Formula	Symmetry	Case	Theory	Remark	Result	experiment
In2Na4PSb	Amm2	-	r²SCAN	-	lowest zone-centre optic mode frequency (negative when imaginary) -28.48 1/cm	-
α-GaN	-	uniaxial strain ∥ [11-20]: +2.4%, transverse dimensions constant	evGW0@r2SCAN	doubtful: the result may have an error that comes from the set-up or the analysis	calculated E_g 3.12 eV	unstrained GaN (wurtzite, P63mc): band gap 3.44 eV (300 K)
Zn2CdMgSe4	Pmm2	-	PET-OMat-S (machine-learned potential)	-	bulk elastic modulus 49 GPa	-
LaCeIr2Ga6	Amm2	-	MACE-MPA-0 (machine-learned potential)	-	lowest zone-centre optic mode frequency (negative when imaginary) 45.80 1/cm	-